monoclinic Zn2CdHgS3Se (Pm, no. 6), +2.4% isotropic strain within the (001) plane | DFT (PBEsol) (remark: without LO-TO splitting) | highest zone-center phonon frequency 301 cm-1
triclinic LaNiO4 (P-1, no. 2) | r2SCAN meta-GGA (remark: doubtful: this method may have relaxed the cell to another structure than the given one; without LO-TO splitting) | highest zone-center phonon frequency 850 cm-1
monoclinic ordered NbW0.5Mo0.5 (C2/m, no. 12) | DFT (PBEsol) (remark: without LO-TO splitting) | highest zone-center phonon frequency 266 cm-1
tetragonal VPt4 (I4/m, no. 87) | r2SCAN meta-GGA (remark: without LO-TO splitting) | highest zone-center phonon frequency 181 cm-1
cubic CdLa3O (Pm-3m, no. 221) | SG4 (remark: without LO-TO splitting) | highest zone-center phonon frequency 361 cm-1
VRuCo2 (P4/mmm) | DFT (PBEsol) (remark: without LO-TO splitting) | highest zone-center phonon frequency 245 cm-1
orthorhombic Cu2SiTe3 (Cmc2_1, no. 36) | PET-OMAD-S (machine-learned potential) (remark: without LO-TO splitting) | highest zone-center phonon frequency 343 cm-1
tetragonal NaAlZrO4 (I-4, no. 82) | r2SCAN meta-GGA (remark: without LO-TO splitting) | highest zone-center phonon frequency 837 cm-1
monoclinic Nb9Fe2Ru (C2/m, no. 12), -1% isotropic strain within the (001) plane | SevenNet-0 (machine-learned potential) (remark: without LO-TO splitting) | highest zone-center phonon frequency 178 cm-1
rhombohedral ordered Sn0.1Si0.4Ge0.5 (R3m, no. 160) | DFT (PBEsol) (remark: without LO-TO splitting) | highest zone-center phonon frequency 394 cm-1
orthorhombic Ba3MgO4 (Cmmm, no. 65) | r2SCAN meta-GGA (remark: without LO-TO splitting) | highest zone-center phonon frequency 460 cm-1
tetragonal Sc2AsSe (P4/mmm, no. 123) | PET-OMAD-S (machine-learned potential) (remark: without LO-TO splitting) | highest zone-center phonon frequency 256 cm-1
C11b Cr2Al | HSE06 hybrid DFT (remark: without LO-TO splitting) | highest zone-center phonon frequency 439 cm-1
cubic LiPd2Sn (Fm-3m, no. 225) | PET-OMat-S (machine-learned potential) (remark: without LO-TO splitting) | highest zone-center phonon frequency 336 cm-1
tetragonal K2NbO3F (I4mm, no. 107) | r2SCAN meta-GGA (remark: without LO-TO splitting) | highest zone-center phonon frequency 793 cm-1
hexagonal KIF2 (P6_3/mmc, no. 194), +1.5% isotropic strain within the (10-10) plane | WC (remark: without LO-TO splitting) | highest zone-center phonon frequency 464 cm-1
tetragonal La2AsO2 (I4/mmm, no. 139) | r2SCAN meta-GGA (remark: without LO-TO splitting) | highest zone-center phonon frequency 458 cm-1
Mg2Sn2P3As (C2), +1.5% biaxial strain in the (001) plane | HSE06 hybrid DFT (remark: without LO-TO splitting) | highest zone-center phonon frequency 352 cm-1
tetragonal SrNiSi (P4/nmm, no. 129), +0.5% isotropic strain within the (001) plane | HSE06 hybrid DFT (remark: without LO-TO splitting) | highest zone-center phonon frequency 350 cm-1
tetragonal Sr2MnSnO6 (I4/m, no. 87) | HSE06 hybrid DFT (remark: without LO-TO splitting) | highest zone-center phonon frequency 801 cm-1
Cs2AgAuTe2 (P-6m2), -0.5% uniaxial strain along [0001] | DFT (PBEsol) (remark: without LO-TO splitting) | highest zone-center phonon frequency 145 cm-1
rhombohedral CdPbF6 (R-3, no. 148) | DFT (PBEsol) (remark: without LO-TO splitting) | highest zone-center phonon frequency 521 cm-1
Fe8Co2GaSn (I4/mmm) | r2SCAN meta-GGA (remark: without LO-TO splitting) | highest zone-center phonon frequency 292 cm-1
monoclinic Cu2In2SO3 (Cm, no. 8) | DFT (PBEsol) (remark: without LO-TO splitting) | highest zone-center phonon frequency 591 cm-1